Calculated properties

C1 Ca1 N2 (R$\bar{3}$m)
functional: an estimate of Ce³⁺'s light (r2SCAN+U ΔSCF and a learned potential's force constants, scaled to measurement)
estimated photon energy of 5d → 4f emission from trivalent cerium: 2.79 eV

Ba1 Ca1 Cs2 H6 (Fm$\bar{3}$m)
functional: an estimate of Ce³⁺'s light (r2SCAN+U ΔSCF and a learned potential's force constants, scaled to measurement)
estimated photon energy of 5d → 4f emission from trivalent cerium: 1.92 eV

Ca1 O8 Sr1 W2 (P$\bar{1}$)
functional: an estimate of Ce³⁺'s light (r2SCAN+U ΔSCF and a learned potential's force constants, scaled to measurement)
estimated photon energy of 5d → 4f emission from trivalent cerium: 3.02 eV

Ba4 H6 Lu2 Na1 O6 Sc1 (P4nc)
functional: an estimate of Ce³⁺'s light (r2SCAN+U ΔSCF and a learned potential's force constants, scaled to measurement)
estimated photon energy of 5d → 4f emission from trivalent cerium: 0.90 eV